Computed values

- CrMo₂Co₅ [Cmmm, No. 65]: SCAN+rVV10 (remark: doubtful) electronic density of states near the Fermi level (within about 0.4 eV) 0.660 states/eV per atom, spin polarisation in the vicinity of the Fermi level 4.63 %, max. atomic spin moment ms 1.638 μB
- tistarite (titanium(III) oxide): MVS electronic density of states near the Fermi level (within about 0.4 eV) 0.553 states/eV per atom
- PtAg₅ [P6̄m2, No. 187], Cu dopant on an Ag site (site 2 of 3), 1 in 20: HSE12s (remark: doubtful) electronic density of states near the Fermi level (within about 0.4 eV) 0.285 states/eV per atom
- Sr2Pt4Si3 [C2], neutral Pt vacancy (4-fold site), 36-atom cell: AM05 (remark: doubtful: the cells may differ in a second way, such as a distortion that only some of them made, so their differences needn't come from the stated change) electronic density of states near the Fermi level (within about 0.4 eV) 0.467 states/eV per atom
- SnSi₅ [Cmc2₁, No. 36], neutral Sn vacancy, 36-atom cell: DFT (PBEsol) electronic density of states near the Fermi level (within about 0.4 eV) 0.173 states/eV per atom
- Hf₃CoSi₃ [C2/m, No. 12]: MS-PBEl (remark: doubtful: the average over energy may be far from the value at the Fermi level itself, and can even change the other way) electronic density of states near the Fermi level (within about 0.4 eV) 0.482 states/eV per atom
- Ta₂NiAl₃ [R3̄m, No. 166], Au dopant on a Ni site, 1 in 4: AM05 electronic density of states near the Fermi level (within about 0.4 eV) 0.485 states/eV per atom
- Sc₅SbBi₄ [Immm, No. 71], neutral Bi vacancy (site 2 of 2), 30-atom cell: DFT (PBEsol) electronic density of states near the Fermi level (within about 0.4 eV) 0.341 states/eV per atom